1. gas-phase ion-pair formation e⁻ + butyrolactone → C4H5O2⁺ (SMILES O=C1[CH]CCO1) (rearranged) + H⁻ + e⁻, parent molecule: γ-butyrolactone: ωB97M-V//ωB97X-D3(BJ) (remark: not checked against measurements) thermodynamic threshold (T = 0 K) 11.62 eV
2. electron-induced loss of a singly charged hydrogen cation from gas-phase HCHO leaving neutral HCO and 2 free electrons: r²SCAN-D4//ωB97X-D3(BJ) (remark: not checked against measurements) thermodynamic threshold (T = 0 K) 17.17 eV
3. gas-phase electron–SO2F2 collision process yielding the SO2F⁺ fragment ion, a neutral F atom and 2 free electrons: r²SCAN-D4//ωB97X-D3(BJ) (remark: not checked against measurements) thermodynamic threshold (T = 0 K) 15.07 eV
4. gas-phase ion-pair formation e⁻ + VCl3(SMe) → VCl2(SMe)⁺ (rearranged) + Cl⁻ + e⁻: PBE0-D3(BJ)//ωB97X-D3(BJ) (remark: not checked against measurements) thermodynamic threshold (T = 0 K) 8.30 eV
5. the gas-phase dissociative ionization e⁻ + GeMe3(NHtBu) → GeMe2(NHtBu)⁺ + CH3 + 2 e⁻: ωB97M-V//ωB97X-D3(BJ) (remark: not checked against measurements) thermodynamic threshold (T = 0 K) 8.97 eV
6. the gas-phase dissociative ionization e⁻ + Si(OH)2 → Si(OH)⁺ + OH + 2 e⁻: r²SCAN-D4//ωB97X-D3(BJ) (remark: not checked against measurements) thermodynamic threshold (T = 0 K) 12.02 eV
7. the gas-phase dissociative ionization e⁻ + MoCp(NO) → MoCp⁺ + NO + 2 e⁻: r²SCAN-D4//ωB97X-D3(BJ) (remark: not checked against measurements; a ground state's spin is unsure) thermodynamic threshold (T = 0 K) 9.70 eV
8. gas-phase ion-pair formation e⁻ + BH(NEtMe) → B(NEtMe)⁺ + H⁻ + e⁻: PBE0-D3(BJ)//ωB97X-D3(BJ) (remark: not checked against measurements) thermodynamic threshold (T = 0 K) 10.27 eV